zinc-blende ZnSe (F-43m) / HSE03 / theoretical Eg: 2.1 eV [experiment: band gap = 2.7 eV (zincblende, 298 K)]
FeBC (P6_3mc, #186), -1% biaxial strain in the (11-20) plane / PET-OMat-S (machine-learned potential) / ΔE vs. the undeformed cell: 1.574 meV/atom / average in-plane normal stress (+ tensile, − compressive): -2.537 GPa
sphalerite (zinc sulphide), at 1.5 GPa / PBE / ⟨ε∞⟩: 5.981 / directionally averaged long-wavelength refractive index: 2.446 / birefringence (ne − no): 0.000 [experiment: ZnS (sphalerite, F-43m) at ambient pressure: refractive index = 2.35 (at 589 nm); ZnS (wurtzite, P63mc) at ambient pressure: size of the birefringence = 0.004 (single crystal, at 1400 nm); ZnS (zincblende, F-43m) at ambient pressure: electronic permittivity = 5.07]
ordered MoSe1.5Te0.5 (P3m1, #156), +2.4% biaxial strain in the (0001) plane / PBE+D3(BJ) / lattice parameter along the a axis: 3.411 Å / c-axis length: 25.67 Å / mass per unit volume: 7.144 g/cm3 / average nearest-neighbour interatomic distance: 2.579 Å / shortest center-to-vertex distance in the Te coordination polyhedron: 2.713 Å / distance from Te to its farthest first-shell neighbor: 2.713 Å
GaAl4As4Sb (R3m), -2.4% biaxial strain in the (0001) plane, other dimensions held / PBE (remark: doubtful: the gap is so narrow that the bands may be inverted) / hole conductivity effective mass (directional harmonic mean): 0.243 m_e
Ni6Si2Ge (P-6, #174) / PBEsol / average volume per atom: 11 Å3/atom
ZrWN2 (P-6) / LDA (remark: doubtful: it includes the strain energy of another functional's geometry) / enthalpy of formation: -1.5 eV atom⁻¹
Ru3HgC (Pm-3m, #221), -3% uniaxial strain along [110], other dimensions held / rev-vdW-DF2 / electronic DOS in a window of about ±0.2 eV centered on the Fermi energy: 1.303 states/eV per atom / ΔE vs. the undeformed cell: 16.54 meV/atom / uniaxial stress (tension positive): -13.47 GPa
AgCuCl2 (P3m1, #156), +2.4% biaxial strain in the (0001) plane, other dimensions held / GFN1-xTB (tight binding) / ΔE vs. the undeformed cell: 7.687 meV/atom / average in-plane normal stress (+ tensile, − compressive): 2.095 GPa
Ag5PS4Cl2 (Amm2), -1.6% biaxial strain in the (010) plane / PBEsol / theoretical minimum vertical band gap: 1.497 eV
Zr2NbMo2C5 (I4/mmm) / PBE / mass per unit volume: 7.567 g/cm3 / average nearest-neighbour interatomic distance: 2.210 Å / lattice parameter along the a axis: 3.205 Å / c-axis length: 22.54 Å / average Zr-site bond length (6 nearest neighbors): 2.289 Å
Ca2HfSnO6 (Pmm2) / HSE06@PBE / theoretical minimum vertical band gap: 4.980 eV
Cs2SnICl5 (I4mm, #107) / GLLB-SC / hole conductivity effective mass (directional harmonic mean): 1.434 m_e
Mg2Al5 (I4/mmm), +2.4% uniaxial strain along [110] / PBEsol / electronic DOS in a window of about ±0.2 eV centered on the Fermi energy: 0.390 states/eV per atom / ΔE vs. the undeformed cell: 2.497 meV/atom / uniaxial stress (tension positive): 2.262 GPa
BaTe3 (P-421m) / PBEsol / compression modulus: 33 GPa
PdNi3GeSi3 (Pm, #6) / LAK / electronic DOS in a window of about ±0.2 eV centered on the Fermi energy: 0.273 states/eV per atom
AuCuCl2 (R3m), at 1.5 GPa / PBE / lattice parameter along the a axis: 3.652 Å / c-axis length: 22.13 Å / mass per unit volume: 6.457 g/cm3 / average nearest-neighbour interatomic distance: 2.284 Å / average Au-site bond length (4 nearest neighbors): 2.640 Å
Hg2ZnTe3 (Imm2, #44), +2% uniaxial strain along [010] / Stillinger-Weber (force field) / ΔE vs. the undeformed cell: 1.763 meV/atom / uniaxial stress (tension positive): 0.910 GPa
InBNAs (P-6m2, #187) / LDA (remark: without LO-TO splitting) / maximum zone-center phonon frequency (no LO-TO splitting): 745 1/cm
Sn2Si2CGe3 (R3m, #160), -2% biaxial strain in the (0001) plane / PBEsol / relative change in the (0001) interplanar spacing: 0.874 %
Ba3Ru2O7 (I4/mmm, #139) / PBE / mass per unit volume: 6.809 g/cm3 / average nearest-neighbour interatomic distance: 2.214 Å / lattice parameter along the a axis: 4.068 Å / c-axis length: 21.40 Å / d_avg (Ba site to first-shell neighbours): 2.840 Å
MgZnO2 (P3m1) / PBE (remark: without LO-TO splitting) / maximum zone-center phonon frequency (no LO-TO splitting): 516 1/cm
CdZn3Se3Te (Cm), -3.6% uniaxial strain along [010], other dimensions held / r2SCAN / theoretical minimum vertical band gap: 0.769 eV
Ga7P4As3 (Cm) / PBEsol / average volume per atom: 21 Å3/atom
Sr3Zr2O7 (I4/mmm, #139) / MACE-MPA-0 (machine-learned potential) / average volume per atom: 15 Å3/atom
Sr2PbTiO6 (P4/mmm) / PBEsol / wavenumber of the lowest-lying optical phonon at the Brillouin zone centre (negative if imaginary): -217.8 1/cm
RuNiSi (F-43m, #216) / PBEsol / mass per unit volume: 7.694 g/cm3 / average nearest-neighbour interatomic distance: 2.361 Å / lattice parameter along the a axis: 5.453 Å / average Ru-site bond length (4 nearest neighbors): 2.361 Å
GeSi7C7Sn (P3m1, #156) / GFN1-xTB (tight binding) / compression modulus: 173 GPa
MoPb2 (P6_222, #180) / r2SCAN (remark: without LO-TO splitting) / maximum zone-center phonon frequency (no LO-TO splitting): 155 1/cm
FeCoPd2 (Fm-3m, #225) / r2SCAN / electronic DOS in a window of about ±0.2 eV centered on the Fermi energy: 1.675 states/eV per atom / average Fermi velocity: 1.975 10⁵ m/s / spin polarisation of the electronic states near the Fermi level: -89.44 % / max. atomic spin moment ms: 3.347 μ_B
BaBi2Co2O7 (C2, #5) / r2SCAN / max. atomic spin moment ms: 2.890 μ_B
PdMnSb (F-43m), on the lattice of NiMnSb / LDA / electronic DOS in a window of about ±0.2 eV centered on the Fermi energy: 0.320 states/eV per atom / average Fermi velocity: 6.786 10⁵ m/s / spin polarisation of the electronic states near the Fermi level: 27.22 % / max. atomic spin moment ms: 3.445 μ_B [experiment: unstrained PdMnSb (half-Heusler, F-43m): ordered moment = 3.95 μB (for Mn, spin moment only, XMCD sum rules)]